Calculated properties

Ir2Ge5 (space group #15), interstitial B atom by r2SCAN meta-GGA → binding energy of a single interstitial B atom -1.34 eV, ΔV on adding one B atom 10.4 Å3, change in the cell's net magnetic moment due to a single boron interstitial 0.00 μ_B
Sr8Al7 (space group #198), interstitial B atom by r2SCAN meta-GGA → binding energy of a single interstitial B atom -0.56 eV, ΔV on adding one B atom 9.1 Å3, change in the cell's net magnetic moment due to a single boron interstitial -2.29 μ_B
CaTiPd6 (space group P4/mmm), interstitial B by r2SCAN meta-GGA → binding energy of a single interstitial B atom 1.62 eV, ΔV on adding one B atom 8.6 Å3, change in the cell's net magnetic moment due to a single boron interstitial 0.00 μ_B
Ni5Si2 (space group #66), interstitial B atom by DFT (PBEsol) → binding energy of a single interstitial B atom 0.22 eV, ΔV on adding one B atom 5.9 Å3, change in the cell's net magnetic moment due to a single boron interstitial 0.00 μ_B
Sc2Rh6P (space group #225), interstitial B atom by r2SCAN meta-GGA → binding energy of a single interstitial B atom -0.19 eV, ΔV on adding one B atom 9.3 Å3, change in the cell's net magnetic moment due to a single boron interstitial 0.00 μ_B
L12 MnNi3 (space group #221), interstitial B atom by r2SCAN meta-GGA → binding energy of a single interstitial B atom 0.41 eV, ΔV on adding one B atom 7.5 Å3, change in the cell's net magnetic moment due to a single boron interstitial 0.55 μ_B
Ti4N3 (space group #166), interstitial B atom by r2SCAN meta-GGA → binding energy of a single interstitial B atom 0.52 eV, ΔV on adding one B atom 5.5 Å3, change in the cell's net magnetic moment due to a single boron interstitial 0.00 μ_B
Dy2FeN3 (space group #71), interstitial B atom by r2SCAN meta-GGA (remark: may include the filling of a band) → binding energy of a single interstitial B atom -2.12 eV
Sm2Pt9Al3 (space group #15), interstitial B atom by r2SCAN meta-GGA (remark: 4f moments left out) → binding energy of a single interstitial B atom -0.21 eV, ΔV on adding one B atom 8.5 Å3, change in the cell's net magnetic moment due to a single boron interstitial 0.00 μ_B
Hf2Zr2O (space group P4/mmm), interstitial B by r2SCAN meta-GGA → binding energy of a single interstitial B atom 0.79 eV, ΔV on adding one B atom 7.5 Å3, change in the cell's net magnetic moment due to a single boron interstitial 0.00 μ_B
La3Co (space group #62), interstitial B atom by r2SCAN meta-GGA → binding energy of a single interstitial B atom -0.38 eV, ΔV on adding one B atom 17.7 Å3, change in the cell's net magnetic moment due to a single boron interstitial -0.35 μ_B
Fe5AlSi4 (space group #123), interstitial B atom by r2SCAN meta-GGA → binding energy of a single interstitial B atom -2.64 eV, ΔV on adding one B atom 10.6 Å3, change in the cell's net magnetic moment due to a single boron interstitial 0.00 μ_B
Y2HfN3 (space group #71), interstitial B atom by r2SCAN meta-GGA → binding energy of a single interstitial B atom -3.08 eV, ΔV on adding one B atom 16.3 Å3, change in the cell's net magnetic moment due to a single boron interstitial 0.00 μ_B
Nb10Ge7 (space group P-31m), interstitial B by r2SCAN meta-GGA (remark: with one Ge atom pushed out of its site, with the framework broken) → binding energy of a single interstitial B atom 0.99 eV
Mg17GaAl11 (space group #8), interstitial B atom by r2SCAN meta-GGA → binding energy of a single interstitial B atom -0.95 eV, ΔV on adding one B atom 3.9 Å3, change in the cell's net magnetic moment due to a single boron interstitial 0.00 μ_B
Hf3Ge2 (space group #127), interstitial B atom by DFT (PBEsol) → binding energy of a single interstitial B atom 0.42 eV, ΔV on adding one B atom 6.3 Å3, change in the cell's net magnetic moment due to a single boron interstitial 0.00 μ_B